Simulation summary

one substitutional hydrogen atom on the molybdenum sublattice 4.6 Å beneath the Mo/Si-terminated (110) facet of tetragonal-phase MoSi$_{2}$, H at the side of the vacancy, vacancy formation included
functional: rev-vdW-DF2
height of H above the clean surface's top atoms: -3.51 Å
displacement of H from the lattice site: 1.45 Å
distance from H to the nearest Mo: 1.79 Å
distance from H to the nearest Si: 1.85 Å
Bader charge of H: -0.39 e
largest displacement of a host atom: 0.12 Å

H in place of one Mo atom in the top plane of the stepped Mo(321) surface, H sits at the side of the vacancy, whose formation is included
functional: rev-vdW-DF2
height of H above the clean surface's top atoms: 0.59 Å
displacement of H from the lattice site: 2.39 Å
distance from H to the nearest Mo: 1.90 Å
Bader charge of H: -0.44 e
largest displacement of a host atom: 0.14 Å

single H-for-Mo substitution 0.6 Å under the terminating Si plane of Mo$_{3}$Si(110), H at the side of the vacancy, vacancy formation included
functional: rev-vdW-DF2
height of H above the clean surface's top atoms: -0.47 Å
displacement of H from the lattice site: 1.57 Å
distance from H to the nearest Mo: 1.87 Å
Bader charge of H: -0.29 e
largest displacement of a host atom: 0.07 Å

subsurface hydrogen occupying an interstitial position in Ru(10$\bar{1}$1), H coverage 10.6 atoms/nm² (7 per cell), most weakly bound atom at its most stable site 2.15–4.3 Å below the surface, the rest staying adsorbed
functional: rev-vdW-DF2
height of H above the clean surface's top atoms: -4.18 Å
distance from H to the nearest Ru: 1.93 Å
distance from H to the nearest other H of the layer: 5.16 Å
Bader charge of H: -0.18 e

transition state for diffusion of H into the Si/Ti-terminated C54-TiSi2(131) surface, axes a < b < c, 1.4 H atoms/nm², between its most stable site on the surface and that up to 2.15 Å deep
functional: rev-vdW-DF2
height of H above the clean surface's top atoms: -1.30 Å
distance from H to the nearest Si: 1.70 Å
distance from H to the nearest Ti: 1.90 Å
Bader charge of H: -0.54 e